When intermetallic Sc5Rh6Al (Immm, No. 71) is calculated with DFT (r2SCAN), the shear modulus is 70.2 GPa, the Young's modulus is 184 GPa, the Poisson's ratio is 0.31, the volumetric mass density is 7.54 g/cm³, the bulk modulus (K) is 159 GPa and the universal anisotropy index A^U is 0.07. We ran r²SCAN+rVV10 on barium magnesium bismuth antimonide (BaMgBiSb) (I4/mmm, No. 139) and found that its width of the hyperbolic region is 1.20 eV and its interband ε_2 averaged over 800–2500 nm is 4.5. We ran DFT (r2SCAN) on LaRuPdGe2 (I-4m2) and found that its elastic stiffness C11 is 204 GPa, its elastic stiffness C12 is 90.2 GPa, its elastic stiffness C13 is 88.5 GPa, its elastic stiffness C33 is 153 GPa, its elastic stiffness C44 is 76.8 GPa and its elastic stiffness C66 is 91.7 GPa. We ran r²SCAN+rVV10 shifted to the HSE06 gap on rubidium mercury uranium bromide (Rb2Hg2UBr6) (C2/m, No. 12) and found that its static refractive index n(0) is 1.87, its ion-clamped dielectric constant is 3.50, its index of refraction n for 589 nm light is 1.94, its birefringence Δn at long wavelengths is 0.058, its birefringence at 589 nm is 0.084 and its direct optical absorption onset E_onset at 1 μm⁻¹ is 2.93 eV. We ran r²SCAN+rVV10 on yttrium indium sulfide (Y4InS2) (Cmcm, No. 63) and found that its real part of the dielectric function at 633 nm is 2.3 and its imaginary part of the dielectric function at 633 nm is 13. We ran r²SCAN+rVV10 on Cs2LiRuBr6 (P-3m1) and found that its ∂E_g/∂p is -53.5 meV/GPa, its calculated V(dE_g/dV) is 0.94 eV, its calculated volume deformation potential of the minimum direct band gap is 0.94 eV, its logarithmic volume derivative of the magnetic moment is 0.18 and its bulk modulus (K) is 17.5 GPa. When NaAgRuCl6 (P-31c) is calculated with DFT (r2SCAN), the maximum integrated spin magnetization within an atomic sphere is 1.32 μB. We ran DFT (r2SCAN) on intermetallic RuRhPd (P4/nmm, No. 129) and found that its width of the hyperbolic region is 0.00 eV and its interband ε_2 averaged over 800–2500 nm is 107. We ran DFT (r2SCAN) on lithium silver neptunium sulfide (LiAg2NpS4) (P2/m, No. 10) and found that its formation energy is -0.98 eV atom⁻¹. When Rb2Ca(SeO3)2 (R-3m) is calculated with r²SCAN+rVV10 shifted to the HSE06 gap, the direct optical absorption onset E_onset at 1 μm⁻¹ is 5.72 eV, the calculated absorption onset relative to the band gap is 0.67 eV, the direct optical absorption onset E_onset at 10 μm⁻¹ is 5.92 eV, the direct absorption coefficient at 589 nm is 0.00 per μm and the ideal PCE at 0.5 μm absorber thickness (direct transitions only) is 0.0 %. We ran DFT (r2SCAN) on rubidium gallium fluoride (Rb3Ga2F9) (P63/mmc, No. 194) and found that its in-plane (ab) electron effective mass is 0.62 m₀ and its electron effective mass along c is 0.57 m₀. When Y2NiPtAl4 (Amm2) is calculated with DFT (r2SCAN), the total DOS at the Fermi energy calculated with SOC is 0.36 per eV per atom and the atomization energy per atom with SOC is 4.90 eV atom⁻¹. We ran r²SCAN+rVV10 shifted to the HSE06 gap on C18H16BrNO2 (P-1, No. 2) and found that its n (λ = 589 nm, E at 28° to a) is 1.72, its RI at 589 nm (vibration direction 15° from b) is 1.86 and its RI at 589 nm (46° from the c axis) is 2.12. We ran r²SCAN+rVV10 on C7H5N3O2 (P-1, No. 2) and found that its E_above_hull is 315 meV/atom, its crystal binding energy relative to isolated atoms is 5.17 eV atom⁻¹ and its volumetric mass density is 1.60 g/cm³. When Ti5Ge3 (P63/mcm) is calculated with DFT (r2SCAN), the plasma energy is 2.41 eV, the rms Fermi velocity ⟨v_F²⟩^(1/2) is 2.62 ×10⁵ m/s, the ρ·λ is 23.3 ×10⁻¹⁶ Ω m², the lowest plasma frequency ω_p is 2.12 eV, the ħω_p (max) is 2.91 eV and the electrical resistivity times electron mean free path (ρ·λ) for transport along the best axis is 16.7 ×10⁻¹⁶ Ω m². When MgZnNI (Pnma, No. 62) is calculated with DFT (r2SCAN), the electron effective mass is 0.25 m₀.